Simulation summary

r²SCAN+rVV10 with HSE06 band edges predicts that 1L-ZrSe<sub>2</sub>/1L-In2Se3-tet (remark: this method failed a lab check: barrier for holes) has a hole barrier from the lower sheet into the upper of 0.472 eV.
r²SCAN+rVV10 with HSE06 band edges gives 1L-GaS/1L-phosphorene (remark: this method failed a lab check: barrier for holes) a hole barrier from the lower sheet into the upper of 1.424 eV.
r²SCAN+rVV10 with HSE06 band edges predicts that 1L-MoTeSe/1L-PtSe<sub>2</sub> (remark: this method failed a lab check: barrier for holes) has a hole barrier from the lower sheet into the upper of -0.062 eV.
r²SCAN+rVV10 with HSE06 band edges gives 1L-PtSe<sub>2</sub>/1L-ZrNI (remark: this method failed a lab check: barrier for holes) a hole barrier from the lower sheet into the upper of 0.404 eV.
r²SCAN+rVV10 with HSE06 band edges gives 1L-ZrNCl/1L-W<sub>0.75</sub>Mo<sub>0.25</sub>Te<sub>2</sub> (remark: unreliable, as it has next to no gap; this method failed a lab check: barrier for holes) a hole barrier from the lower sheet into the upper of 2.643 eV.
r²SCAN+rVV10 with HSE06 band edges gives 1L-WSTe/1L-PbI<sub>2</sub> (remark: this method failed a lab check: barrier for holes) a hole barrier from the lower sheet into the upper of -2.173 eV.
r²SCAN+rVV10 with HSE06 band edges predicts that 1L-WTeSe/1L-MoTeSe (remark: this method failed a lab check: barrier for holes) has a hole barrier from the lower sheet into the upper of -0.338 eV.
r²SCAN+rVV10 with HSE06 band edges gives 1L-ZrSeS/1L-GeSe (remark: unreliable, as it has next to no gap; this method failed a lab check: barrier for holes) a hole barrier from the lower sheet into the upper of 1.022 eV.